- BaCa₃Zn₂ (100) surface (P4mm, no. 99), terminated by BaCaZn over Ca₂Zn: r²SCAN WF 2.7 eV
- La3N2 (P-3m1): r2SCAN+rVV10 layer strain upon isolation from the bulk -0.5 %, interlayer spacing in the crystal 9.62 Å, d_min (interlayer, atom to atom) 4.37 Å